| Crystal | Space group | System | Method | Result |
|---|---|---|---|---|
| rock-salt CaSe | Fm-3m | +0.5% uniaxial strain along [111] | LDA | mean atomic volume 24.5 Å3/atom |
| molybdenum titanium carbide Mo$_2$TiC$_3$ | I4/mmm, No. 139 | - | vdW-DF2 | mean atomic volume 11.0 Å3/atom |
| zirconium tantalum carbide Zr$_2$TaC$_2$ | C2/c, No. 15 | constrained to the Ti$_2$TaC$_2$ lattice | OFR2 | DOS near E$_F$ (about ±0.2 eV) 0.418 states/eV per atom |
| GaSnSb | P-3m1 | - | LDA | mean atomic volume 29.9 Å3/atom |